amorphous InGaO_x (In/Ga = 1/1), O atom (bonded to 2 In and 1 Ga; 3.49 Å from the defect) at an O vacancy holding two H (charge +2; as one H on metal and a hydroxyl; the missing O was bonded to 1 In and 2 Ga; nearest metals In at 2.0 Å, Ga at 2.2 Å, Ga at 2.2 Å, Ga at 3.2 Å and In at 3.3 Å) by DFT-r2SCAN (remark: not checked against measurements; a learned potential made the glass; the structure isn't a minimum in HSE06; without the cell's charged background, about 0.2 eV higher per unit of positive charge; with the core hole its sign may differ) -> initial-state contribution to the O 1s binding energy shift from the average over O atoms in the defect-free film 0.23 eV, initial-state ΔBE(O 1s) vs. the same atom without the defect 0.09 eV
θ-alumina, N_{O}-V_{Al}, charge +3, at a 3-fold site of O, Cs symmetry, local vibrational mode: the 2nd highest of 2 by DFT-r2SCAN (remark: its lab check passed, but had no case like this) -> ω_harm 1060 1/cm, harmonic vibrational frequency with the defect's ¹⁴N replaced by ¹⁵N 1038 1/cm
gaseous ZrH⁺, triplet, cation of: zirconium monohydride by ωB97X-D3(BJ) -> zero-point vibrational energy 0.108 eV, harmonic frequency ωe 1750 1/cm
clean Co(0001) surface, surface Co atom (bonded to 9 Co, and to C of the adsorbate; level with the adsorbate-free surface's top heavy atom) beside reacted thiophene (rearranged), areal coverage of 1.19 per square nanometer by r2SCAN on r2SCAN+rVV10 geometries (remark: other products may be lower) -> ground-state partial charge on Co from Bader analysis 0.09 e, Bader charge of Co with the core hole (hole charge included) -0.02 e, site-resolved Co spin moment in the electronic ground state 1.71 Bohr magnetons, μ_spin(Co) with the core hole 0.43 Bohr magnetons
hafnium silicate (HfSiO4) in No. 141, Y_{Hf} by DD-RSH-CAM (remark: a lower state may be missing; the carriers may be the host's own; a charge may not be stable; a further charge may be stable; this method missed its lab check) -> highest stable charge state 1 e
periodic bulk crystal of ZrF4 in C2/c, etch reaction ZrF4(s) + 4 C2H6(g) → Zr(C2H5)4(g) + 4 HF(g) by r2SCAN+rVV10 -> net reaction energy per atom removed 12.89 eV
amorphous SiO2 with 4.1 Si-CH3 groups/nm², C atom (in C2H6Ga; bonded to 3 H and Ga; one of 2 alike) of reacted GaMe3 (split into C2H6Ga (on O) and CH3 (on Si)), areal coverage of 0.69 per square nanometer by r2SCAN ΔSCF on r2SCAN+rVV10 geometries (remark: its lab check passed, but had no case like this; one small patch, and a learned potential made the glass; other products may be lower) -> carbon 1s ionisation energy referred to the adsorbate-free surface's vacuum level after calibration against a single measured line 289.41 eV
HfSi in Pnma, jump of one host Hf atom into a neighboring Hf vacancy, 3.33 Å jump with fractional vector -0.35, 0.5, 0.25 by RPBE (remark: not checked against measurements) -> activation barrier for the jump 3.17 eV
reaction AlH3(N(CH3)3)* → AlH2(N(CH3)3)* + H* on Ir(111) precovered with 11.6 F per nm², cell cross-section 1.03 nm^2 by rev-vdW-DF2 (remark: this method missed its lab check on clean surfaces' barriers; the saddle has no imaginary mode on a rigid slab; the clean surface's value is doubtful) -> difference in gas-referenced transition-state energy between the covered and clean surfaces (covered − clean) -2.13 eV
gas-phase dissociation GaMe(SMe)⁺ → GaMe + SMe⁺ by ωB97M-V//ωB97X-D3(BJ) (remark: not checked against measurements) -> dissociation energy (T = 0 K) 4.57 eV
Cu(111) clean surface, reaction InMe3 → InMe2* + Me* (dissociative adsorption), periodic surface cell, 0.88 nm² by r2SCAN+rVV10 (remark: not checked against measurements) -> E_ads before reaction (negative = bound) -1.14 eV, E(product) − E(separated reactants) -1.77 eV
gaseous tris(tert-butoxo)bismuth (Bi(OtBu)3), O atom (bonded to C and Bi; one of 3 alike), molecule in isolation by r2SCAN ΔSCF on r2SCAN+rVV10 geometries (remark: its lab check passed, but lacked some of these elements) -> vacuum-referenced O 1s core-level binding energy calibrated against one experimental peak 535.96 eV, O 1s core-level shift with respect to O bound to 2 H atoms in gaseous H2O -3.94 eV, O 1s CLS in the initial-state approximation, relative to O bonded to 2 H in an isolated H2O molecule -0.90 eV, core-hole screening part of the O 1s CLS relative to O coordinated to 2 H in an isolated H2O molecule -3.04 eV
gaseous TaHF, name: fluorohydridotantalum by ωB97X-D3(BJ) (remark: a ground state's spin is unsure) -> stockholder (Hirshfeld) charge on Ta 0.41 e, stockholder (Hirshfeld) charge on H -0.17 e, stockholder (Hirshfeld) charge on F -0.23 e, Hirshfeld spin population ρ_spin(Ta) 2.94, Hirshfeld spin population ρ_spin(H) 0.04, Hirshfeld spin population ρ_spin(F) 0.03
VSi2 in P6222, randomly placed V atoms on Si sites, 5.8 per 100 lattice sites, or 9% of the Si sites by DFT-PBEsol -> typical V–V nearest-neighbor distance 2.56 Å, typical shortest V–Si distance for each V atom 2.48 Å, typical Si–Si nearest-neighbor distance 2.48 Å
a-InGaZnO4 at a low density of 5.53 g/cm³, In atom (bonded to 5 O; 2.84 Å from the defect) at interstitial H (charge -1; as a hydroxyl; nearest metals Ga at 2.4 Å, In at 2.6 Å, In at 2.8 Å, Ga at 2.8 Å and In at 2.8 Å) by DFT-r2SCAN (remark: not checked against measurements; a learned potential made the glass; the structure isn't a minimum in HSE06; metals trap two of the electrons, and in HSE06 such forms are almost never as stable as charge +1; includes a lasting rearrangement of the glass; without the cell's charged background, about 0.2 eV higher per unit of positive charge; with the core hole its sign may differ) -> initial-state contribution to the In 1s binding energy shift from the average over In atoms in the defect-free film 0.11 eV, initial-state ΔBE(In 1s) vs. the same atom without the defect 0.19 eV
a Si dangling bond (backed by two C and one N) near the interface of nitrided SiO2 on 4H-SiC(11-20), 0.6 Å into the 4H-SiC from interface 1, total charge 0, reaction: Si-H + NH3 → Si-NH2 + H2 by r2SCAN+rVV10 (remark: one path at one site in one model; a lower spin state wasn't relaxed; not checked against measurements) -> forward energy barrier 3.54 eV, Ea,rev 4.26 eV
β-Si3N4(0001) with 6.0 NH2/nm² and 6.0 NH/nm², band of the symmetric N-H stretch of weakly hydrogen-bonded NH2 bonded to Si (one mode per cell) at the reacting site after the step N-H* + SiMe2(NMe2)2 → N-SiMe(NMe2)2* + CH4, supercell cross-section 1.5 nm² by r2SCAN+rVV10 (remark: such values missed their lab check in r2SCAN+rVV10; the product may have lower forms; rough for a hydrogen-bonded group) -> anharmonic frequency (Morse estimate) 3305 1/cm
gaseous BH2(NHtBu)⁺, doublet, cation of: (tert-butylamino)borane by ωB97X-D3(BJ) -> center-to-ligand B-H separation 1.194 Å, B-N internuclear distance 1.465 Å, hydrogen–boron–hydrogen angle 125 degrees, smallest H–B–N bond angle 117 degrees, widest H–B–N angle 118 degrees
wurtzite-structure ZnO with 12.5% cation-site occupancy by lanthanum and 6.25% charge-compensating metal-site vacancies, σ = 0, single SQS configuration, Zn39La6O48 by r2SCAN+rVV10 (remark: not checked against measurements; the cell is held, and may deform if free) -> basal-plane static dielectric constant at fixed strain 13.25, εzz (static, z ∥ c) at constant strain 12.46
SiH3CH3* → SiH2CH3* + H* on the Si-terminated TaSi2(10-12) surface by rev-vdW-DF2 (remark: this method missed its lab check; a reactant or product has no intact minimum) -> transition-state level on the energy profile, with the gas-phase reactant as zero -0.77 eV
amorphous InZnO_x (In/Zn = 1/2), O atom (neighbours Zn at 1.89 Å (which has 4 O), In at 2.04 Å (5 O), In at 2.17 Å (5 O); 2.78 Å from the defect) at an O vacancy (charge +1; the missing O was bonded to 3 In and 2 Zn; nearest metals Zn at 1.8 Å, In at 2.2 Å, In at 2.4 Å, Zn at 2.5 Å and In at 2.7 Å) by DFT-r2SCAN (remark: a learned potential made the glass; it may ionize in a larger cell; this form is never the stable one in HSE06) -> l = 0 component of the spin population in the atom's PAW augmentation sphere 0.003 electrons, p-electron spin moment of the atom within its PAW sphere 0.034 electrons
Ru(Me-amd)(CO) adsorbed on Ru(0001), Me-amd: N,N'-dimethylacetamidinate by rev-vdW-DF2 (remark: this method missed its lab check) -> ΔE_form, energy zero set by solid Ru and CH4, NH3, H2O and H2 gases 4.54 eV
HF/H3PO4-induced Si–O scission in SiF3-OSi(OH)3 (a cluster mimicking SiO2) in aqueous medium, reactants plus 3 explicit H2O, preformed etchant complex conc. 1 M, associative mechanism by LC-ωPBE-D3(BJ)/SMD//B3LYP-D4 (remark: this method missed its lab check; in ωB97M-V/SMD it lies below a neighboring minimum, so is no barrier from that side) -> Gibbs free energy of TS3 (H transfer) relative to the separated reactants at 25 °C 8.1 kJ mol⁻¹, Gibbs free energy of the fourth transition state (H transfer) relative to the separated reactants at 25 °C 24.3 kJ mol⁻¹
F⁻ + SnF3·THF channel in gas-phase DEA to the adduct SnF4·THF, thf: tetrahydrofuran by r2SCAN-D4//ωB97X-D3(BJ) (remark: not checked against measurements) -> reaction threshold energy from thermochemistry at 0 K 1.48 eV
Cp adsorbed on Co/Si-terminated CoSi2(110) by optB88-vdW//rev-vdW-DF2 (remark: the same calculation in rev-vdW-DF2 missed its lab check) -> formation energy relative to CH4(g) and H2(g) 4.90 eV
Au3In in Pmmn, with the a axis shorter than b by RPBE (remark: not checked against measurements) -> G/A (ballistic) across (111) 0.784 ×10¹⁵ S/m², orientation-averaged ballistic conductance per unit area 0.776 ×10¹⁵ S/m²
the reaction AlH(CH3)2* → Al(CH3)2* + H* on Al/Ni-terminated NiAl(110) by r2SCAN+rVV10//rev-vdW-DF2 (remark: the same calculation in rev-vdW-DF2 missed its lab check) -> reaction barrier measured from the adsorbed reactant 0.05 eV, transition-state level on the energy profile, with the gas-phase reactant as zero -2.04 eV
InF3(01-12), reaction In* + 3 F* + 2 HBr(g) → In vacancy + InFBr2(g) + 2 HF(g) at a top In atom (originally bonded to 6 F), 1.17 nm² cell by ωB97M-V//r2SCAN+rVV10 (remark: r2SCAN+rVV10 missed its lab check on which materials etch) -> net reaction energy per atom removed 3.14 eV
C54 TiSi2(001)/TiSi2(001) interface with 6.8 C atoms/nm², bottom first and top last, parallel alignment of close-packed rows, a-axis shortest, c-axis longest by r2SCAN + Landauer transport (remark: this method missed its lab check on sharp joins of pure metals; an idealized interface; a lower structure may exist) -> specific resistance (resistance × area) 2.90 fΩ m², mean electron reflection probability 61.0 %, G/A (Landauer) 0.2102 ×10¹⁵ S/m²
gas-phase reaction S(OMe)2 → SH(OMe) + HCHO by PBE0-D3(BJ) (remark: not checked against measurements) -> Δ‡H at 298 K (one step) 314.9 kJ mol⁻¹, entropy of activation at 298 K and 1 bar (one step) 1 J/(mol K)
N in place of one Si atom in the top plane of the Si/Ti-terminated Ti5Si3(0001) surface by RPBE on rescaled rev-vdW-DF2 geometries (remark: the same calculation in rev-vdW-DF2 missed its lab check on pure metals) -> E_subst for N replacing Si, with μ(N) = E(NH3, gas) − (3/2)E(H2, gas) and μ(Si) = E(solid Si) per atom -0.05 eV, segregation energy relative to the equivalent site 5.1 Å below the surface (negative if this site is favored) -2.39 eV
gas-phase protolytic ligand exchange between NbCl5 and CH3CH(CH3)OH forming Nb(CH3CH(CH3)O)Cl4 and HCl by ωB97X-D3(BJ) -> interatomic distance R(Nb-O) of the newly created bond in the first product 1.80 Å, first-product Mayer bond order for the newly created Nb–O bond 1.22, Hirshfeld stockholder charge on the first product's niobium atom 0.80 e, length of the newly formed H–Cl bond in the second product 1.28 Å, Mayer bond order (MBO) of the newly formed H–Cl bond in the second product 0.99